Simulation summary

Mg₂AgGaTe₃Se (space group Cm, No. 8) by GW (G0W0 from HSE06) → computed smallest direct gap 2.675 eV
MgLiCuSiSTe₃ (space group P1, No. 1) by evGW@r²SCAN → computed smallest direct gap 2.370 eV, median energy of the optical transitions 6.006 eV
hexagonal zinc monosulfide, wurtzite-type initial configuration by DFT-r2SCAN → computed smallest direct gap 2.789 eV; vs measured: band gap = 3.91 eV (2H, 2 K, gap at Gamma)
HfOSe (space group P4/nmm, No. 129) by DFT-PBEsol → computed smallest direct gap 0.703 eV
MgCdZnHgTe₄ (space group Pmm2, No. 25), uniaxial [010] strain of -2% by TASK → computed smallest direct gap 1.642 eV
SrCd2As2 (space group P-3m1), -0.8% uniaxial strain along [0001] by HSE06@PBE → computed smallest direct gap 0.811 eV
C₇H₃F₂As (space group P2₁/m, No. 11) by SG4 → computed smallest direct gap 2.514 eV
Cs₄Ta₃NbO₁₂ (space group Im-3m, No. 229) by AM05 → computed smallest direct gap 1.654 eV